Within HSE06-D3//r2SCAN+rVV10, AlMe2Cl adsorbed on bare Si(100), with buckled dimers (p(2×2)) (coverage 0.85 per nm², intact) (remark: the same calculation in r2SCAN+rVV10 missed its lab check; partly dissociated, with a bond stretched by over 18%; at best metastable, as a reacted form is lower in r2SCAN+rVV10) is found to have an E_ad with ½ E([AlMe2Cl]2) as the gas-phase reference of -1.41 eV. one Cl2 molecule + free-standing holey graphene (ten-atom vacancy of two fused rings, 8 rim atoms each decorated with a single H) was studied in RPBE-D3(0) on r2SCAN+rVV10 geometries (remark: r2SCAN+rVV10 missed its lab check on the few such cases measured; the molecule can also react with the sheet), where its energy of physisorption (negative if energetically favourable) equals -0.450 eV. Within r2SCAN+rVV10, AlCl3 on GaN(10-10) with OH on all top Ga sites and H on all top N sites, one per site (undissociated, 1.01 molecules/nm²) (remark: not checked against measurements; at best metastable, as a reacted form is lower in r2SCAN+rVV10) is found to have an adsorption energy per half Al2Cl6 molecule consumed, free Al2Cl6 as reference of -1.71 eV. Within r2SCAN+rVV10 on rescaled rev-vdW-DF2 geometries, atomic N on the Mo(111) surface (1.9 N atoms/nm², most stable site) (remark: the same calculation in rev-vdW-DF2 missed its lab check on pure metals) is found to have a reaction energy ΔE of NH3(g) → N(ads) + 3/2 H2(g) (ΔE < 0 exothermic) of -0.62 eV. AlCl3 adsorbed on OH-terminated amorphous InGaZnO4 (6.9 OH nm⁻²) (undissociated, 0.86 molecules/nm²) was studied in RPBE-D3//r2SCAN+rVV10 (remark: not checked against measurements; one small patch, and a learned potential made the glass; the surface is metastable, as it has a lower form; a bond of the surface opens), where its adsorption energy per half Al2Cl6 molecule consumed, free Al2Cl6 as reference equals -1.73 eV. Within r2SCAN+rVV10, Al(CH3)3 on a clean InAs(110) slab (undissociated, 0.64 molecules/nm²) (remark: this method missed its lab check) is found to have a ΔE_ads relative to ½ Al2(CH3)6(g) of -0.69 eV. AlMe2Cl adsorbed on a free monolayer of MoSe2 (undissociated, 0.66 molecules/nm²) was studied in ωB97M-V//r2SCAN+rVV10 (remark: not checked against measurements), where its E_ad with ½ E([AlMe2Cl]2) as the gas-phase reference equals 0.03 eV. atomic F on the Si-terminated tetragonal WSi2(112) surface (1.2 F atoms/nm², most stable site) was studied in RPBE on rescaled rev-vdW-DF2 geometries (remark: the same calculation in rev-vdW-DF2 missed its lab check on pure metals), where its adsorption energy (F taken from gaseous HF minus ½ H2, negative if exothermic) equals -1.65 eV. AlMe3 adsorbed on α-cristobalite SiO2(101) with 4.9 Si-CH3 per nm² (undissociated, 0.61 molecules/nm²) was studied in RPBE-D3//r2SCAN+rVV10 (remark: not checked against measurements), where its ΔE_ads relative to ½ Al2(CH3)6(g) equals 0.00 eV. Within ωB97M-V//r2SCAN+rVV10, AlMe2Cl adsorbed on hydroxylated α-Al2O3(0001), with 15.3 bridging OH per nm² (coverage 0.73 per nm², intact) (remark: not checked against measurements) is found to have an E_ad with ½ E([AlMe2Cl]2) as the gas-phase reference of -1.32 eV. atomic H on the Si-terminated C54-TiSi2(111) surface (axes a < b < c, 1.5 H atoms/nm², most stable site) was studied in RPBE on rescaled rev-vdW-DF2 geometries (remark: the same calculation in rev-vdW-DF2 missed its lab check on pure metals; the clean surface is partly reconstructed), where its adsorption energy of H relative to ½ H2(g) (negative = exothermic) equals -0.15 eV. Within RPBE//r2SCAN+rVV10, the reaction GaCl(g) → GaCl* (adsorption of a growth species) on 2×1-reconstructed clean Ge(001) (in-plane supercell area 2.56 nm²) (remark: not checked against measurements) is found to have an E_ad (< 0 for a bound adsorbate) of -0.52 eV. AlCl3 adsorbed on AlN(0001), with OH on three in four of the top Al atoms and H2O on the rest (coverage 1.00 per nm², intact) was studied in ωB97M-V//r2SCAN+rVV10 (remark: not checked against measurements; the slab has an unscreened polarization field; the surface is metastable, as it has a lower form; a bond of the surface opens), where its adsorption energy per half Al2Cl6 molecule consumed, free Al2Cl6 as reference equals -2.21 eV. one O2 molecule on free-standing monolayer 1H-WSe2 with two Se vacancies, one in each face and as close as they can be was studied in r2SCAN+rVV10 (remark: r2SCAN+rVV10 missed its lab check on the few such cases measured; the molecule can also react with the sheet), where its energy of physisorption (negative if energetically favourable) equals -0.173 eV. Within rev-vdW-DF2 on r2SCAN+rVV10 geometries, the system of one He atom and a single unsupported 1H-WSe2 sheet without defects (remark: r2SCAN+rVV10 missed its lab check on the few such cases measured) is found to have an energy of physisorption (negative if energetically favourable) of -0.028 eV and an energy at the minimum within the aperture relative to the separated gas and sheet of 4.80 eV. AlMe3 adsorbed on bare rutile TiO2(110) (undissociated, 0.87 molecules/nm²) was studied in rev-vdW-DF2//r2SCAN+rVV10 (remark: not checked against measurements; partly dissociated, with a bond stretched by over 18%; depends on the slab's thickness; at best metastable, as a reacted form is lower in r2SCAN+rVV10), where its ΔE_ads relative to ½ Al2(CH3)6(g) equals -0.82 eV. an adatom of silicon on the (100)-oriented rhodium surface (silicon coverage of 1.7 nm⁻², most stable position) was studied in r2SCAN+rVV10 on rescaled rev-vdW-DF2 geometries (remark: the same calculation in rev-vdW-DF2 missed its lab check on pure metals), where its adsorption energy (Si taken from solid Si, negative if exothermic) equals -2.17 eV. Within HSE06-D3(BJ)//r2SCAN+rVV10, the reaction GaCH3(g) → GaCH3* (adsorption of a growth species) on InP(001) 2×2 surface under H coverage (1.39 nm² periodic cell with one H atom on every dimer) (remark: not checked against measurements) is found to have an E_ad (< 0 for a bound adsorbate) of -0.96 eV. Within rev-vdW-DF2//r2SCAN+rVV10, AlCl3 on an isolated monolayer of MoS2 (undissociated, 0.72 molecules/nm²) (remark: not checked against measurements) is found to have an adsorption energy per half Al2Cl6 molecule consumed, free Al2Cl6 as reference of -0.08 eV. one He atom on free-standing monolayer h-BN with a six-atom hole (one ring) whose 6 rim atoms each carry one H was studied in RPBE-D3(0) on r2SCAN+rVV10 geometries (remark: r2SCAN+rVV10 missed its lab check on the few such cases measured), where its energy of physisorption (negative if energetically favourable) equals -0.032 eV. Within vdW-DF2, AlMe2Cl adsorbed on bare ZrN(100) (coverage 0.73 per nm², intact) (remark: the same calculation in r2SCAN+rVV10 missed its lab check) is found to have an E_ad with ½ E([AlMe2Cl]2) as the gas-phase reference of -1.49 eV. Within r2SCAN+rVV10, the reaction GaCl(g) → GaCl* (adsorption of a growth species) on clean GaAs(001)-c(4×4)β surface (in-plane supercell area 1.28 nm²) (remark: not checked against measurements; includes a rearrangement of the surface) is found to have an E_ad (< 0 for a bound adsorbate) of -1.21 eV. dimethylaluminium chloride adsorbed on adsorbate-free GaSb(110) (undissociated, 0.63 molecules/nm²) was studied in HSE06-D3//r2SCAN+rVV10 (remark: the same calculation in r2SCAN+rVV10 missed its lab check), where its E_ad with ½ E([AlMe2Cl]2) as the gas-phase reference equals -0.92 eV. Within rev-vdW-DF2//r2SCAN+rVV10, AlMe3 adsorbed on amorphous HfO2 with 6.7 OH per nm² (undissociated, 0.84 molecules/nm²) (remark: not checked against measurements; one small patch, and a learned potential made the glass; a bond of the surface opens) is found to have a ΔE_ads relative to ½ Al2(CH3)6(g) of -1.01 eV.